DFT results

crystal  space group  system  theory  remark  result
NbWS$_{3}$Se  -  point defect $\mathrm{Cl_{Se}}$ in a sheet, 25% Cl doping  GFN1-xTB (tight binding)  -  DOS within ~0.4 eV of E$_{F}$ 0.495 states/eV per atom
RuCo$_{6}$  C2/m  -  LDA  -  DOS within ~0.4 eV of E$_{F}$ 1.650 states/eV per atom; spin polarisation near the Fermi level -10.95 %; largest atomic spin magnetic moment 1.318 Bohr magnetons
PbSiGe$_{2}$  P$\bar{4}$m2  point defect $\mathrm{Sb_{Si}}$, 1 out of 8  PBEsol  -  DOS within ~0.4 eV of E$_{F}$ 0.178 states/eV per atom
Nb$_{2}$CP  P6$_{3}$/mmc  point defect $\mathrm{V_{P}}^{0}$, supercell of 32 atoms  optB88-vdW  -  DOS within ~0.4 eV of E$_{F}$ 0.384 states/eV per atom
Ba2TaZrO6  P4/mmm  neutral Ba vacancy, 30-atom cell  LDA  -  DOS within ~0.4 eV of E$_{F}$ 0.095 states/eV per atom
TaWS2Se2  P3m1  Br substituting for Se (next to 3 W), 1 in 8  r2SCAN  doubtful: the cells may differ in a second way, such as a distortion that only some of them made, so their differences needn't come from the stated change  DOS within ~0.4 eV of E$_{F}$ 0.385 states/eV per atom
ordered Hf$_{0.2}$Zr$_{0.4}$Ti$_{0.4}$N  I4/mmm  point defect $\mathrm{Cl_{N}}$ (next to 1 Ti and 5 Zr), 20% Cl doping  PBEsol  doubtful: the average over energy may be far from the value at the Fermi level itself, and can even change the other way  DOS within ~0.4 eV of E$_{F}$ 0.395 states/eV per atom
V2Si3C5  P3m1  Sb substituting for Si (site 2 of 3), 1 in 12  r2SCAN  -  DOS within ~0.4 eV of E$_{F}$ 0.335 states/eV per atom; spin polarisation near the Fermi level 25.72 %; total spin magnetic moment of the cell 2.775 Bohr magnetons; largest atomic spin magnetic moment 0.313 Bohr magnetons
Ta$_{3}$WMo$_{2}$  Amm2  point defect $\mathrm{V_{Ta}}^{0}$ (next to 2 Mo, 4 Ta and 2 W), supercell of 36 atoms  r2SCAN  -  DOS within ~0.4 eV of E$_{F}$ 0.717 states/eV per atom
NbW$_{3}$Se$_{8}$  P$\bar{6}$m2  point defect $\mathrm{S_{Se}}$ (site 2 of 4), 1 out of 24  rVV10  -  DOS within ~0.4 eV of E$_{F}$ 0.257 states/eV per atom
thorium monoarsenide  Fm$\bar{3}$m  -  SCAN  -  DOS within ~0.4 eV of E$_{F}$ 0.548 states/eV per atom
PdNi  C2/m  point defect $\mathrm{Pd_{Ni}}^{0}$ (next to 5 Ni and 7 Pd), supercell of 24 atoms  PBEsol  -  DOS within ~0.4 eV of E$_{F}$ 1.432 states/eV per atom; spin polarisation near the Fermi level -54.27 %; total spin magnetic moment of the cell 12.14 Bohr magnetons; largest atomic spin magnetic moment 0.828 Bohr magnetons
Ag3Ga  Pm-3m  Zn substituting for Ga, 1 in 8  r2SCAN+D4  doubtful  DOS within ~0.4 eV of E$_{F}$ 0.324 states/eV per atom
GeSi2C2Sn  P3m1  -  r2SCAN+SOC  -  DOS within ~0.4 eV of E$_{F}$ 0.091 states/eV per atom
ordered Ba$_{0.2}$Sr$_{0.8}$  R$\bar{3}$m  -  PBEsol  -  DOS within ~0.4 eV of E$_{F}$ 1.422 states/eV per atom
Hf$_{2}$TiCN$_{2}$  I4/mmm  -  r2SCAN  -  DOS within ~0.4 eV of E$_{F}$ 0.251 states/eV per atom